Simulation summary

We ran r2SCAN+U+rVV10 on rhombohedral Li₂Ni₆O₇ (No. 166) and found that its total magnetic moment per atom is 0.00 μ_B/atom.
We ran r2SCAN on orthorhombic K₃CuGeSi₃ (No. 31) and found that its total magnetic moment per atom is 0.00 μ_B/atom.
We ran PBEsol on monoclinic SrZr₄N₅ (No. 12) and found that its total magnetic moment per atom is 0.00 μ_B/atom.
When rhombohedral Ra₂CeOsO₆ (No. 166) is calculated with r2SCAN (remark: the magnetic order is undecided), the total magnetic moment per atom is 0.00 μ_B/atom.
When Sc6AsTe7I7 (R32) is calculated with r2SCAN+D4, the total magnetic moment per atom is 0.00 μ_B/atom.
When monoclinic Cs₂Hf₁₂N₁₅ (No. 12) is calculated with r2SCAN, the total magnetic moment per atom is 0.00 μ_B/atom.
We ran r2SCAN on monoclinic MnCoB₈ (No. 10) and found that its total magnetic moment per atom is 0.18 μ_B/atom.
We ran r2SCAN+rVV10 on GeSiS3 (P1) and found that its total magnetic moment per atom is 0.00 μ_B/atom.
We ran r2SCAN+rVV10 on orthorhombic CaIn₂SnN₄ (No. 31) and found that its total magnetic moment per atom is 0.00 μ_B/atom.
We ran r2SCAN on trirutile LiTaWO₆ and found that its total magnetic moment per atom is 0.00 μ_B/atom.
When cubic Rb₂CuFeF₆ (No. 225) is calculated with r2SCAN+U, the total magnetic moment per atom is 0.00 μ_B/atom.
When FeB-type YPt is calculated with r2SCAN, the total magnetic moment per atom is 0.00 μ_B/atom.
We ran r2SCAN on monoclinic Ti₁₆O₃₁ (No. 12) (remark: the magnetic order is undecided) and found that its total magnetic moment per atom is 0.02 μ_B/atom.
When rhombohedral Ca₁₅AgIn₃₁GeO₆₄ (No. 160) is calculated with r2SCAN, the total magnetic moment per atom is 0.00 μ_B/atom.
When tetragonal CuCd₂ZnS₄ (No. 121) is calculated with r2SCAN, the total magnetic moment per atom is 0.00 μ_B/atom.
We ran r2SCAN on triclinic Li₂Mo₃Te₄ (No. 2) and found that its total magnetic moment per atom is 0.00 μ_B/atom.
When cubic Bi₃O₄Cl (No. 197) is calculated with r2SCAN, the total magnetic moment per atom is 0.00 μ_B/atom.
We ran r2SCAN on IrV3O9 (P-6c2) and found that its total magnetic moment per atom is 0.00 μ_B/atom.
We ran r2SCAN on orthorhombic LuHfTaN₄ (No. 36) and found that its total magnetic moment per atom is 0.00 μ_B/atom.
When orthorhombic YMgPO₂N₂ (No. 62) is calculated with r2SCAN, the total magnetic moment per atom is 0.00 μ_B/atom.
We ran r2SCAN on LaTa2N4 (Cmcm) and found that its total magnetic moment per atom is 0.00 μ_B/atom.
We ran HSE06 on trigonal MgAs₂O₆ (No. 162) and found that its total magnetic moment per atom is 0.00 μ_B/atom.
We ran r2SCAN on cubic Ca₃RuO (No. 221) and found that its total magnetic moment per atom is 0.07 μ_B/atom.
We ran r2SCAN on cubic Ti₇Ru₃Pt₆N₃ (No. 221) and found that its total magnetic moment per atom is 0.00 μ_B/atom.
When monoclinic Pb₂AcIClF₅ (No. 5) is calculated with r2SCAN+rVV10, the total magnetic moment per atom is 0.00 μ_B/atom.
When cubic KLa₃GeTe₃ (No. 214) is calculated with r2SCAN+rVV10, the total magnetic moment per atom is 0.00 μ_B/atom.
When Cu3Zn4 (I-43m) is calculated with r2SCAN, the total magnetic moment per atom is 0.00 μ_B/atom.
We ran r2SCANh on Ca8HgGe15O40 (Cm) and found that its total magnetic moment per atom is 0.00 μ_B/atom.
We ran r2SCAN on hexagonal Co₃OsIr₂ (No. 189) and found that its total magnetic moment per atom is 0.00 μ_B/atom.
We ran r2SCAN on Hf2TaGaC2 (P-3m1) and found that its total magnetic moment per atom is 0.00 μ_B/atom.
We ran LAK on tetragonal Ca₁₃Cd₄O₁₇ (No. 123) and found that its total magnetic moment per atom is 0.00 μ_B/atom.
When monoclinic Zn₄(NH₂)₂ClF₅ (No. 6) is calculated with r2SCAN, the total magnetic moment per atom is 0.00 μ_B/atom.